r2SCAN gives Mg3InN (Pm-3m) a bulk modulus B0 of 77 GPa.